Calculated properties

- SrSnP in P4/nmm, (100) surface, 4.3 Å film: r2SCAN N(E) within ~0.2 eV of EF 0.314 states/eV per atom
- TaReSi4(100) slab in #12, 15.8 Å thick film: WC N(E) within ~0.2 eV of EF 0.367 states/eV per atom
- ZrTa2C3(10-10) slab in #164, 5.5 Å thick film: r2SCAN N(E) within ~0.2 eV of EF 0.439 states/eV per atom
- C49 TiSi2(001) slab, 5.4 Å thick film: PBEsol (remark: doubtful) N(E) within ~0.2 eV of EF 0.476 states/eV per atom
- Pt2Mo-type VNi2(110) slab, 6.1 Å thick film: PBEsol N(E) within ~0.2 eV of EF 0.970 states/eV per atom
- NbSi3C4 in #160: r2SCAN+rVV10 N(E) within ~0.2 eV of EF 0.348 states/eV per atom
- 1T-TiSe2 in P-3m1: r2SCAN N(E) within ~0.2 eV of EF 0.244 states/eV per atom, mean Fermi speed 3.920 10⁵ m/s
- trigonal GeSb2Te4(10-11) slab, 11.2 Å thick film: PBEsol N(E) within ~0.2 eV of EF 0.436 states/eV per atom
- L12 TiNi3(111) slab, 4.1 Å thick film: r2SCAN+rVV10 N(E) within ~0.2 eV of EF 1.166 states/eV per atom
- TiCu in P-6m2, (11-20) surface, 8.1 Å film: PBEsol N(E) within ~0.2 eV of EF 1.216 states/eV per atom
- Co2C(001) slab in #58, 4.2 Å thick film: PBE N(E) within ~0.2 eV of EF 1.744 states/eV per atom
- hcp Cu in P63/mmc, (10-11) surface, 5.9 Å film: PBEsol+D3(BJ) N(E) within ~0.2 eV of EF 0.359 states/eV per atom